Computed values

compound  space group  system  functional  remark  result
half-Heusler TiPtGe(110)  -  slab: large  the study of adsorption in HSE06+D4 (starting from r²SCAN+rVV10's structures)  at this coverage  adsorption energy of CO by HSE06+D4 -1.97 eV
Na2CuAs  Cmcm  (100) surface  the study of adsorption in HSE06+D4 (starting from r²SCAN's structures)  -  adsorption energy of CO by HSE06+D4 -0.23 eV
ilmenite-type CuVO3  R-3  (0001) surface  the study of adsorption in HSE06+D4 (starting from r²SCAN's structures)  -  adsorption energy of CO by HSE06+D4 -1.20 eV; adsorption energy of H2O by HSE06+D4 -0.66 eV; adsorption energy of CO less that of H2O by HSE06+D4 -0.54 eV
BeSnAsP(010)  I212121, #24  slab: large  the study of adsorption in HSE06+D4 (starting from r²SCAN+rVV10's structures)  -  adsorption energy of CO by HSE06+D4 -1.13 eV